DFT results

InGa5Al2N8 in C222, orthorhombic was studied in GW (G0W0 from r²SCAN), where its calculated widest gap in the density of states around EF equals 3.164 eV and its calculated energy gap between occupied and unoccupied states equals 3.164 eV.
Within r²SCAN+rVV10, HfNbMnCo(110) surface in F-43m, cubic (slab thickness = 8.7 Å) is found to have a net magnetization of 0.65 μB/atom.
Sr2ScO3Cl in P4/nmm was studied in PBEsol, where its C13 equals 44.44 GPa, its C33 equals 112.8 GPa, its C44 equals 38.92 GPa, its Hill-averaged Poisson ratio equals 0.261, its longitudinal sound velocity vl (polycrystalline) equals 5.707 km/s and its vt (polycrystal) equals 3.245 km/s.
Within r2SCAN, NiBi3(010) surface in Pnma, orthorhombic (slab thickness = 4.1 Å) is found to have a surface energy of 0.47 J m-2.